DFT results

- TiNbVBi (space group I4/mmm), +1% biaxial strain in the (100) plane, other dimensions held: DFT-r2SCAN N(E) within ~0.2 eV of EF 0.716 states/eV per atom, total energy per atom referenced to zero strain 3.371 meV atom⁻¹, mean in-plane normal stress in the tension-positive convention 2.947 GPa
- tetragonal Co₂Ni₃Ag (space group P4/mmm, no. 123), +1.5% (001) biaxial strain: rVV10 N(E) within ~0.2 eV of EF 1.156 states/eV per atom, spin polarization ratio near the Fermi energy -73.69 %, highest spin moment of any atom 1.726 μ_B
- rhombohedral SrBa₂Zn₂Ga₂ (space group R3̄m, no. 166): OFR2 N(E) within ~0.2 eV of EF 0.824 states/eV per atom
- orthorhombic Sr₂IrRuFe₂Si₄ (space group C222, no. 21): DFT-HSE06 N(E) within ~0.2 eV of EF 0.327 states/eV per atom, spin polarization ratio near the Fermi energy 12.99 %
- monoclinic YAl₂Si₂ (space group C2/m, no. 12): DFT-HSE06 N(E) within ~0.2 eV of EF 0.493 states/eV per atom
- rhombohedral LaNiAgGa (space group R3m, no. 160): DFT-r2SCAN N(E) within ~0.2 eV of EF 0.691 states/eV per atom, average band velocity magnitude at EF 3.796 10⁵ m/s
- Rh2In3 (space group P-3m1): DFT-HSE06 N(E) within ~0.2 eV of EF 0.523 states/eV per atom
- tetragonal In₂GaAsBi₂ (space group I4̄m2, no. 119), at the lattice parameters of In₂GaAsSb₂: DFT-HSE06 N(E) within ~0.2 eV of EF 0.017 states/eV per atom
- Ca4GaSb (space group P4/mmm): v2-sregTM N(E) within ~0.2 eV of EF 0.377 states/eV per atom
- ZrNbV4 (space group F-43m), on the lattice of TaNbV4: vdW-DF3-opt2 N(E) within ~0.2 eV of EF 1.566 states/eV per atom
- tetragonal VMo₂B₂ (space group P4/mbm, no. 127): DFT (LDA) N(E) within ~0.2 eV of EF 0.524 states/eV per atom
- rhombohedral InSn₂Sb (space group R3m, no. 160): DFT-HSE06 N(E) within ~0.2 eV of EF 0.416 states/eV per atom, average band velocity magnitude at EF 10.57 10⁵ m/s
- CrB-type ScSi, -3% strain along [010], no Poisson relaxation: DFT (LDA) N(E) within ~0.2 eV of EF 0.503 states/eV per atom, average band velocity magnitude at EF 4.372 10⁵ m/s, total energy per atom referenced to zero strain 14.05 meV atom⁻¹, σ_uniaxial (tensile > 0) -9.080 GPa
- hexagonal ScZrCu₄Ga₂ (space group P6̄m2, no. 187): DFT-r2SCAN N(E) within ~0.2 eV of EF 0.400 states/eV per atom
- tetragonal BaRhCoP₂ (space group I4̄m2, no. 119): DFT (LDA) N(E) within ~0.2 eV of EF 0.867 states/eV per atom
- hexagonal Mg₃Sc₃Pt₂ (space group P6̄2m, no. 189): optB88-vdW (remark: doubtful) N(E) within ~0.2 eV of EF 0.759 states/eV per atom
- orthorhombic WPt₂Cu (space group Pmmm, no. 47), at the lattice parameters of WRh₂Cu: r²SCAN+D3(BJ)-ATM N(E) within ~0.2 eV of EF 0.712 states/eV per atom, average band velocity magnitude at EF 4.116 10⁵ m/s
- orthorhombic Ti₂Pb (space group Cmcm, no. 63): WC N(E) within ~0.2 eV of EF 1.233 states/eV per atom
- tetragonal TiAu₂Cu (space group P4mm, no. 99): MS2 N(E) within ~0.2 eV of EF 0.632 states/eV per atom, average band velocity magnitude at EF 3.214 10⁵ m/s, spin polarization ratio near the Fermi energy 28.64 %, highest spin moment of any atom 0.515 μ_B
- tetragonal Zr₂PdAu (space group P4/mmm, no. 123): DFT-HSE06 N(E) within ~0.2 eV of EF 0.788 states/eV per atom, average band velocity magnitude at EF 6.167 10⁵ m/s
- monoclinic AgPt₇Ge₂ (space group Cm, no. 8): SCAN+rVV10 (remark: doubtful) N(E) within ~0.2 eV of EF 0.472 states/eV per atom
- orthorhombic Ta₃NbRh₄In₂ (space group Amm2, no. 38), +1.6% (010) biaxial strain: DFT-PBEsol N(E) within ~0.2 eV of EF 0.794 states/eV per atom, total energy per atom referenced to zero strain 6.584 meV atom⁻¹, mean in-plane normal stress in the tension-positive convention 3.985 GPa
- trigonal GaAl₃N₃As (space group P3m1, no. 156), -0.8% (0001) biaxial strain: DFT-HSE06 N(E) within ~0.2 eV of EF 0.089 states/eV per atom, total energy per atom referenced to zero strain 1.461 meV atom⁻¹, mean in-plane normal stress in the tension-positive convention -2.399 GPa
- tetragonal VAg₃Cu₂ (space group P4/mmm, no. 123): DFT-r2SCAN (remark: not the ground state; doubtful) N(E) within ~0.2 eV of EF 0.647 states/eV per atom, directionally averaged bare plasma frequency 5.135 eV, ωp (basal plane) 5.569 eV, c-axis unscreened plasma energy 4.131 eV, direction-averaged ρλ 9.862 10⁻¹⁶ Ω m², basal-plane ρλ 8.396 10⁻¹⁶ Ω m²